Simulation summary

An O atom (of a hydroxyl; neighbours Ga at 1.90 Å (which has 4 O), Ga at 2.06 Å (5 O); H at 0.977 Å; 0.98 Å from the defect) at interstitial H (charge +1; as a hydroxyl; nearest metals Ga at 2.4 Å, Ga at 2.6 Å, Ga at 2.9 Å, Ga at 2.9 Å and In at 3.1 Å) in amorphous ternary oxide containing indium and gallium in a mole ratio of 1 to 5 was studied in r²SCAN with half a core hole (remark: such values missed their lab check; a learned potential made the glass; includes a lasting rearrangement of the glass), where its O K-edge XANES onset shift (same atom, with defect minus without) equals 2.06 eV and its O K-edge NEXAFS centroid shift referenced to the same atom without the defect equals 1.59 eV.
Within transition-state theory on HSE06-D3(BJ)//r²SCAN+rVV10, the ligand transfer F* + GaCl3 → Cl* + GaFCl2, which hands Cl to a top Al atom (originally bonded to 3 O and 3 F) on (0001) surface of fluorinated α-Al2O3, 15.3 F atoms/nm² (lateral cell area of 1.37 nm²) (remark: r2SCAN+rVV10 missed its lab check on barriers; a surface atom is also pulled from its site; the products lie above the transition state) is found to have a log10 of the rate in s⁻¹ at which a free site reacts over the barrier with the gas at 1 Torr, 150 °C of -20.0, a log10 of the rate in s⁻¹ at which a free site reacts over the barrier with the gas at 1 Torr, 250 °C of -15.9, a log10 of the rate in s⁻¹ at which a free site reacts over the barrier with the gas at 1 Torr, 350 °C of -13.0, a common logarithm of the elementary-step rate constant in s⁻¹ at 150 °C, referenced to the adsorbed state of -14.3, a common logarithm of the elementary-step rate constant in s⁻¹ at 250 °C, referenced to the adsorbed state of -9.2 and a common logarithm of the elementary-step rate constant in s⁻¹ at 350 °C, referenced to the adsorbed state of -5.7.
Within LAK on r²SCAN geometries, an O atom (bonded to 2 Ga and 2 Zn; to 2 Ga and 1 Zn without the defect; 3.17 Å from the defect) at an O vacancy with one H 3.9 Å away (charge +1; as H on metal; the missing O was bonded to 3 Ga; the metals nearest to the vacant site are Ga at 1.8 Å, Ga at 2.1 Å, Ga at 2.4 Å, Ga at 2.9 Å and Ga at 3.2 Å) in amorphous Ga-Zn oxide (Ga:Zn = 5:1) (remark: such values missed their lab check; a learned potential made the glass) is found to have a ¹⁷O quadrupolar coupling constant C_Q of 3.58 MHz.
Within ωB97M-V/SMD//B3LYP-D4, the aqueous cleavage of the Ga-O bond of Ga(OH)2(H2O)-OSi(OH)3 (a cluster model of a silicate of Ga) by acid hydrolysis with H3O⁺ (with 3 extra water molecules treated explicitly, 1 mol L⁻¹ etchant, via hydrolysis) (remark: this method missed its lab check; includes the metal's uptake of water; the metal may hold too few waters; forms with a further bridge, which can be much lower, were left out) is found to have a ΔE_elec of the reactant complex vs. separated reactants of -94.1 kJ/mol and an electronic energy ΔE of the product complex referenced to the free reactants of -82.7 kJ/mol.
Ir on the Ti site in rutile titanium(IV) oxide (overall spin moment 1 μB when the defect charge is 0, 0 μB when it is -1) was studied in HSE06 (remark: depends on the cell's size; such energies were too low in their lab check), where its vertical emission energy for radiative capture of an electron by the defect in charge state 0 equals 0.87 eV and its vertical absorption energy for exciting an electron from the defect at charge -1 to the conduction band equals 2.21 eV.
Within r²SCAN ΔSCF, F on O's site next to a vacancy of Ge in α-quartz GeO2 (P3121) (charge -3, atom: F with 1 Ge at 1.72 Å, part of the defect) (remark: such values missed their lab check, which had only other elements; an unsure alignment) is found to have a F 1s XPS chemical shift vs. F on the O site (q = +1) of -3.93 eV and an initial-state term of ΔEB(F 1s) (reference: F on the O site, defect charge +1) of -4.25 eV.
An N atom (in C6H20N4Ta; bonded to 2 H and Ta; accepting an H bond from O) of the adsorbed product of the step O-Ta(NMe2)4* + NH3 → O-Ta(NH2)(NMe2)3* + HNMe2 (earlier: Ta(NMe2)5 binds at O-H and loses NMe2 as HNMe2) on SiO2(101) (α-cristobalite, single SiOH: 4.9 nm⁻²) (coverage 0.61 × 10¹⁴ cm⁻²) was studied in r²SCAN ΔSCF on r²SCAN+rVV10 geometries (remark: not checked against measurements; the product may have lower forms), where its N 1s XPS peak shift in binding energy, referenced to N with 3 bonded H neighbours in NH3 vapour equals -2.03 eV, its N 1s initial-state shift vs. N bound to 3 H in NH3(g) equals 0.58 eV and its final-state relaxation contribution to the N 1s chemical shift from nitrogen bonded to 3 hydrogen atoms in the free NH3 molecule equals -2.61 eV.
HfO2:Nd (6.25 cat%) in the monoclinic P21/c phase with compensating V_O on 1.56% of sites (in-plane lattice fixed to the polar phase's (001) plane at -2% biaxial strain, most stable orientation of this phase, one Hf30Nd2O63 special quasirandom structure) was studied in PBEsol (remark: not checked against measurements), where its film energy relative to the polar orthorhombic phase (Pca2_1) film equals -26.0 meV per formula unit.
The recoil ejection of HfBr from the surface of bromine-modified reconstructed m-HfO2(001), with O replaced by 2 Br (2.8 per 100 Å²) (outward normal recoil of the entire HfBr group, E = 15.04 eV (3 Hf-O + 1 Hf-Br bonds to the substrate, Hf depth 2.47 Å from the topmost atom), 1.06 nm² lateral cell, 0 K, 1 trajectory, ejected fragment = kicked atoms + ligands carried along − any that split off) was studied in r²SCAN molecular dynamics (remark: may be off, as the trajectory didn't conserve energy well), where its m_sph of the departing fragment at t = 190.48 fs equals 0.00 μB.
Fe on the Ga site paired with a H interstitial defect in β-gallium sesquioxide (C2/m) (on Ga bonded to 6 O at 2.00 Å on average, magnetization 5 μB per cell at charge +1 and 4 μB per cell at charge 0, not the lowest-energy form at charge +1) was studied in r2SCAN (remark: from an extrapolated curve; such barriers missed their lab check, and real ones can be far lower), where its classical barrier for electron capture at charge state +1 (configuration-coordinate diagram) equals 0.02 eV and its Eb (Marcus), electron capture, q = +1 equals 0.03 eV.
Within BEEF-vdW + harmonic transition-state theory on rescaled rev-vdW-DF2 geometries and vibrations, inward diffusion of Cl at the Ni-terminated δ-Ni2Si(100) surface (axes b < a < c, 1.9 Cl atoms/nm², from its most stable site on the surface to that 2.15 to 4.3 Å deep) (remark: not checked against measurements; a whole plane shifted sideways, so it may depend on the slab's size; the saddle leads to a state with a displaced host atom) is found to have a log10 k (k in s⁻¹) at 200 °C of -67.9, a log10 k (k in s⁻¹) at 300 °C of -53.9 and a log10 k (k in s⁻¹) at 400 °C of -44.1.
A Si atom (bonded to 4 Si at 2.37 to 2.54 Å; 1.4 Å from the defect's centre; 0.3 Å into the Si from the interface) at an O vacancy (charge 0; 0.9 Å into the amorphous SiO2 from the interface) in a stack of SiO2 on Si(110) was studied in PBEsol ΔSCF on HSE06 geometries (remark: atoms' shifts narrowly missed their lab check; one small model of the interface; the frozen core made Si's shifts 12% too large in test molecules), where its defect-induced shift in the Si 2p binding energy of the same atom equals -0.54 eV, its contribution of initial-state effects to the silicon 2p XPS shift compared with the same atom without the defect equals -0.24 eV and its core-hole screening contribution to the Si 2p shift with respect to the same atom in the absence of the defect equals -0.30 eV.
A surface Ta atom (bonded to 5 O, and to O of the adsorbate; 1.9 Å below the adsorbate-free surface's top heavy atom) beside intact adsorbed EtOH on amorphous Ta2O5 with 4.7 OH per nm² (coverage 0.79 per nm²) was studied in PBEsol ΔSCF on r²SCAN+rVV10 geometries (remark: its lab check passed, but had no case like this; one small patch, and a learned potential made the glass; the surface is metastable, as it has a lower form; less sure for a transition metal in a compound), where its ΔEB(Ta 4f7/2) relative to the substrate line equals 0.33 eV.
Within r2SCAN, B on Al's site next to Si on Al's site in wurtzite AlN (P63mc) (charge +1, C1 symmetry, local vibrational mode: the highest of 4) (remark: may lie within the host's longitudinal optical band) is found to have an angle between the c axis and the displacement of the defect B atom of 70 °.
Within RPBE, Cu self-diffusion along the coincidence interface of Cu(111) with N-terminated TiN(111) (4:3 coincidence cell, rotation angle 30°, TiN strained by -2.4% and -2.4%) (remark: the same calculation in r2SCAN missed its lab check; an idealized interface) is found to have a [-101] diffusion activation energy, migration plus any defect formation of 0.51 eV and a [1-21] diffusion activation energy, migration plus any defect formation of 0.51 eV.
Within HSE06 ΔSCF on r²SCAN+rVV10 geometries, a C atom (in C6H17HfN3; bonded to 3 H and N; 3.3 Å above the adsorbate-free surface's top heavy atom; one of 2 alike) of reacted Hf(NMe2)4 (split into C6H17HfN3 (on N and Si), H (on N) and C2H6N (on Si)) on bare β-Si3N4(10-10) (coverage 0.76 per nm²) (remark: its lab check passed, but had no case like this; other products may be lower) is found to have a C 1s core-level binding energy (CLBE, from the surface's pre-adsorption vacuum level, aligned to one measured peak) of 291.61 eV.
S on O's site in HfZrO4 (Pc) (on the O site with 2 Hf + 1 Zr neighbours at a mean 2.11 Å, net spin 0 μB at charge +2 and 1 μB at charge +1, in a metastable form at charge +1) was studied in r2SCAN (remark: one charge is never the lowest (negative U); the carrier changes its orbital on the way; one vibration describes it poorly; from an extrapolated curve; such barriers missed their lab check, and real ones can be far lower), where its classical barrier for electron capture at charge state +2 (configuration-coordinate diagram) equals 0.01 eV.
Within PBE0-D3(BJ)/SMD//B3LYP-D4, hydrolytic Si–O scission aided by NH3(aq) in the Si(OSiH3)(CH3)2-OSiH3 cluster representing a low-k SiCOH dielectric (1 M etchant, 3 more waters treated explicitly, associative channel) (remark: this method missed its lab check) is found to have a ΔGRC relative to isolated reactants (T = 25 °C) of 29.7 kJ/mol, a relative Gibbs energy of TS1 (Si-O bond forming and H transfer, 25 °C, separated reactants taken as zero) of 78.6 kJ/mol, a free energy of the adduct intermediate relative to the isolated reactants at 25 °C of 76.5 kJ/mol, a G_rel(TS2) at 25 °C (Si–O bond rupture, isolated reactants = 0) of 86.8 kJ/mol and a product-complex free energy at 25 °C, referenced to the free reactants of 24.9 kJ/mol.
The reaction O-H* + InMe3 → O-InMe2* + CH4 (first ligand exchange) on Si0.5Ge0.5(100) with Si–OH and Ge–H on each Si–Ge dimer, placed on alternate sides of the dimer row (1.22 nm² slab cell) was studied in transition-state theory on RPBE//r²SCAN+rVV10 (remark: r2SCAN+rVV10 missed its lab check on barriers; one random arrangement of the alloy), where its decadic logarithm of the rate per available site in 1/s, from the gas phase over the barrier, at 1 Torr and 100 °C equals -10.7, its decadic logarithm of the rate per available site in 1/s, from the gas phase over the barrier, at 1 Torr and 200 °C equals -8.6, its decadic logarithm of the rate per available site in 1/s, from the gas phase over the barrier, at 1 Torr and 300 °C equals -7.2 and its decadic logarithm of the rate per available site in 1/s, from the gas phase over the barrier, at 1 Torr and 400 °C equals -6.3.
Within RPBE at r²SCAN's lattice, N on P's site next to S on P's site in zinc-blende GaP (F-43m) (charge +1, Cs symmetry, local vibrational mode: the 3rd highest of 3) is found to have an ω_harm (64-site cell, 1 k-point) of 458 cm⁻¹.
A substrate-free layer, 1.31 nm thick, parallel to the (110) plane of Al3Ru2 (I4/mmm) (6-layer slab at 300 K, current in the [1-1-1] direction) was studied in r2SCAN (remark: not checked against measurements), where its Sharvin conductance per unit width equals 6.53 G₀/nm, its ballistic Landauer conductance per cross-sectional area G/A equals 0.388 ×10¹⁵ S/m², its ballistic conductance per area normalized to the bulk value equals 1.19 and its fraction of bulk conductivity at the same constant scattering time equals 0.824.
The band of the bend of CH bonded to two C and two Mo (mixed with the C-C stretch of CH bonded to two C and two Mo; the 3rd highest in wavenumber of 7 such; 2 modes per cell) at the reacting site after the step RuCp2 → Ru(C5H5)* + C5H5* on clean (110) surface of molybdenum (lateral cell size 1.1 nm²) was studied in rev-vdW-DF2 (remark: such values missed their lab check in r2SCAN+rVV10; the product may have lower forms), where its intensity-weighted band center in the harmonic approximation equals 1202 cm⁻¹.
Within PBEsol ΔSCF on r²SCAN+rVV10 geometries, a surface O atom (bonded to 3 In, and to Ti of the adsorbate; 0.5 Å below the adsorbate-free surface's top heavy atom; O-In 2.13 to 2.22 Å, O-adsorbate Ti 2.46 Å) beside reacted TiCl4 (split into Cl3Ti (on In and O) and Cl (on In)) on pristine bixbyite-type In2O3(111) (coverage 0.56 × 10¹⁴ cm⁻²) (remark: its lab check passed, but had no case like this; other products may be lower) is found to have an O 1s core-level binding energy (CLBE, from the surface's pre-adsorption vacuum level, aligned to one measured peak) of 535.14 eV and a ΔEB(O 1s) relative to the substrate line of 0.03 eV.
The band of the bend of OH bonded to Ga (one mode per cell) at the reacting site after the step O-SnMe3* + H2O → O-SnMe2(OH)* + CH4 (earlier: SnMe4 binds at O-H and loses Me as CH4) on a-InGaZnO4 (6.9 OH/nm²) (lateral cell size 1.2 nm²) was studied in PBEsol (remark: such values missed their lab check in r2SCAN+rVV10; one small patch, and a learned potential made the glass; another conformer than in r2SCAN+rVV10; the product may have lower forms), where its harmonic normal-mode frequency equals 1058 cm⁻¹.